{"formula": "diamond-cubic germanium", "sg": "Fd-3m", "case": "(In_{Ge}–V_{Ge}) defect complex, at the measured lattice, charge 0, spin 1/2, about C2h symmetry, nucleus: Ge with 4 Ge at 2.45 to 2.46 Å, 8.22 Å from the atom with the most spin, mean of 2 alike", "xc": "r2SCAN on HSE06 geometries", "remark": "probably depends on the cell's size; sensitive to the k-mesh; the isotropic part lacks core polarization", "⁷³Ge Fermi contact hyperfine interaction [MHz]": -6.69, "anisotropic ⁷³Ge hyperfine coupling constant b (A∥ = a + 2b) [MHz]": -0.15}
{"formula": "rutile germanium dioxide", "case": "Ir_{Ge}, charge 0, spin 1/2, about D2h symmetry, nucleus: Ge with 6 O at 1.88 to 1.91 Å, 3.44 Å from the atom with the most spin, mean of 4 alike", "xc": "HSE06 hybrid DFT", "remark": "the isotropic part lacks core polarization", "⁷³Ge Fermi contact hyperfine interaction [MHz]": 0.88, "anisotropic ⁷³Ge hyperfine coupling constant b (A∥ = a + 2b) [MHz]": -0.04}